Simulation summary

Within transition-state theory on HSE06-D3(BJ)//r²SCAN+rVV10, the reaction O-[C3H9Si]* + Ru(EtCp)(NC4H4) → O-Ru(NC4H4)* + [C3H9Si]EtCp (Ru(EtCp)(NC4H4) = (ethylcyclopentadienyl)(pyrrolyl)ruthenium) at a full inhibitor layer of (dimethylamino)trimethylsilane (bound by SiMe3(NMe2) + H* → SiC3H9* + C2H7N; 2.8 per nm²), less one molecule per cell, on amorphous SiO2 surface bearing 4.1 OH groups per nm² (1.45 nm² cell, gas at 10 Pa) (remark: not checked against measurements; a higher saddle may lie on the way; from a constrained structure, not a true saddle; one patch of a glass that a learned potential made; the slab has a lower form; with estimated vibrations) is found to have a base-10 logarithm of the per-site net rate in s⁻¹ at 150 °C, assuming no competing reactions of -43.1, a base-10 logarithm of the per-site net rate in s⁻¹ at 250 °C, assuming no competing reactions of -35.3 and a base-10 logarithm of the per-site net rate in s⁻¹ at 350 °C, assuming no competing reactions of -30.0.
Within r²SCAN+rVV10, the reaction C6H5* + H2 → C6H6 + H* at a full inhibitor layer of C6H6 (bound by C6H6 → C6H5* + ½ H2; 2.6 per nm²) on bare Mo(110) (1.54 nm² cell) (remark: this method missed its lab check on layers' densities and losses; a lower path may exist) is found to have an E_TS − E_IS, with the adsorbed state as initial state (IS) of 0.53 eV, a ΔE_TS (vs. separated reactants) of 0.44 eV and a largest barrier from a minimum on the path itself of 1.02 eV.
Tricarbonyl(trimethylenemethane)ruthenium adsorbed on a full inhibitor layer of pyridine (bound by pyridine → C5H4N* + H*; 2.0 per nm²) on amorphous MoO3 surface bearing 4.1 OH groups per square nanometer, a model of the native oxide on Mo metal (1.46 nm² cell) was studied in HSE06-D3(BJ)//r²SCAN+rVV10 (remark: not checked against measurements; a structure isn't fully relaxed; one patch of a glass that a learned potential made), where its energy change on adsorption of the intact molecule (negative if bound) equals -0.95 eV.
Within ωB97M-V//r²SCAN+rVV10, tricarbonyl(trimethylenemethane)ruthenium adsorbed on a full inhibitor layer of pivalic acid (bound by tBuCOOH + NH2* → C5H9O2* + NH3; 3.4 per nm²) on amorphous Si3N4 with 4.3 NH2 and 4.3 NH per nm² (1.16 nm² cell) (remark: not checked against measurements; one patch of a glass that a learned potential made; the slab has a lower form) is found to have an energy change on adsorption of the intact molecule (negative if bound) of -0.49 eV.
Within rev-vdW-DF2//r²SCAN+rVV10, the reaction [C4H10N]* + MoCl5 → Cl* + [C4H10N]MoCl4* at a full inhibitor layer of butylamine (bound by BuNH2 → C4H10N* + ½ H2; 5.6 per nm²), less one molecule per cell, on bare TiN(100) (1.78 nm² cell) (remark: not checked against measurements; in the adsorbed product the ligand only bridges to the surface) is found to have a final-state energy with products adsorbed, relative to reactants at infinite separation of -2.29 eV.
The reaction HfCl4 → HfCl3* + Cl* at a full inhibitor layer of (dimethylamino)dimethyl(3,3,3-trifluoropropyl)silane (bound by SiMe2(C2H4CF3)(NMe2) → SiC7H15NF3* + ½ H2; 1.9 per nm²), less one molecule per cell, on bare Ru(0001) (1.57 nm² cell, gas at 10 Pa) was studied in transition-state theory on optB88-vdW//r²SCAN+rVV10 (remark: not checked against measurements; an unconfirmed saddle; the inhibitors move aside, over an unknown barrier; with estimated vibrations), where its Arrhenius activation energy at 250 °C, relative to the adsorbed state equals 0.42 eV, its decadic logarithm of the rate coefficient in s⁻¹ for reaction out of the adsorbed state at 250 °C equals 9.0, its lg(k_rev/s⁻¹), T = 250 °C equals 9.6 and its log₁₀ of the forward reaction rate per surface site (s⁻¹) at 250 °C, back reaction ignored equals 4.1.
The reaction C4H10O3P* → C4H10O2P* + O* at a full inhibitor layer of butylphosphonic acid (bound by BuPO3H2 → PC4H10O3* + ½ H2; 5.4 per nm²) on clean Co(0001) (1.47 nm² cell) was studied in rev-vdW-DF2//r²SCAN+rVV10 (remark: r2SCAN+rVV10 missed its lab check on layers' densities and losses; the products may lie far above their lowest places), where its reaction energy excluding product desorption equals 1.40 eV.
Within transition-state theory on rev-vdW-DF2//r²SCAN+rVV10, the reaction HfCp(NMe2)3 → Hf(C5H5)(NMe2)2* + NMe2* (HfCp(NMe2)3 = (cyclopentadienyl)tris(dimethylamido)hafnium) at a full inhibitor layer of butanethiol (bound by BuSH → C4H9S* + ½ H2; 6.1 per nm²), less one molecule per cell, on clean W(110) (1.48 nm² cell, gas at 10 Pa) (remark: not checked against measurements; from a constrained structure, not a true saddle; the reference layer relaxed to a lower form; with estimated vibrations) is found to have a decadic logarithm of the rate coefficient in s⁻¹ for reaction out of the adsorbed state at 250 °C of -51.3.
Within HSE06-D3(BJ)//r²SCAN+rVV10, the reaction [C6H4N3]* + Hf(NMe2)4 → NMe2* + [C6H4N3]Hf(NMe2)3* (Hf(NMe2)4 = tetrakis(dimethylamido)hafnium) at a full inhibitor layer of benzotriazole (bound by benzotriazole + OH* → C6H4N3* + H2O; 4.2 per nm²) on amorphous HfO2 with 6.7 OH per nm² (1.19 nm² cell) (remark: not checked against measurements; from a constrained structure, not a true saddle; one patch of a glass that a learned potential made) is found to have a ΔE_TS (vs. separated reactants) of 1.67 eV and an E_TS − E_IS, with the adsorbed state as initial state (IS) of 2.52 eV.
The reaction [C4H11O3P]* + Ru(tmm)(CO)3 → [C4H11O3P]Ru(tmm)(CO)2* + CO (Ru(tmm)(CO)3 = tricarbonyl(trimethylenemethane)ruthenium) at a full inhibitor layer of butylphosphonic acid (bound by BuPO3H2 + OH* → PC4H10O3* + H2O; 3.8 per nm²) on amorphous RuO2 film on Ru(0001) bearing 3.8 OH/nm² (model of the native oxide on Ru) (1.57 nm² cell, gas at 10 Pa) was studied in transition-state theory on r²SCAN+rVV10 (remark: not checked against measurements; one patch of a glass that a learned potential made; with estimated vibrations), where its base-10 logarithm of the per-site net rate in s⁻¹ at 150 °C, assuming no competing reactions equals -13.9, its base-10 logarithm of the per-site net rate in s⁻¹ at 250 °C, assuming no competing reactions equals -11.4 and its base-10 logarithm of the per-site net rate in s⁻¹ at 350 °C, assuming no competing reactions equals -9.7.
Within transition-state theory on optB88-vdW//r²SCAN+rVV10, the reaction Ru(dmpd)2 → Ru(dmpd)* + dmpd* (Ru(dmpd)2 = bis(2,4-dimethylpentadienyl)ruthenium) at a full inhibitor layer of aniline (bound by aniline → C6H6N* + ½ H2; 5.4 per nm²), less one molecule per cell, on clean Cu(111) (1.48 nm² cell, gas at 10 Pa) (remark: not checked against measurements; a surface atom is drawn up, over an unknown barrier; from a constrained structure, not a true saddle; the inhibitors move aside, over an unknown barrier; with estimated vibrations) is found to have a decadic logarithm of the rate coefficient in s⁻¹ for reaction out of the adsorbed state at 250 °C of -15.5.
Tricarbonyl(trimethylenemethane)ruthenium adsorbed on a full inhibitor layer of aniline (bound by aniline → C6H6N* + H*; 2.7 per nm²) on bare amorphous Al2O3 substrate (1.11 nm² cell, gas at 10 Pa) was studied in transition-state theory on optB88-vdW//r²SCAN+rVV10 (remark: not checked against measurements; one patch of a glass that a learned potential made; with estimated vibrations), where its log10(equilibrium coverage) of the molecularly adsorbed species at 250 °C, as a fraction of sites and with reactions neglected equals -2.6.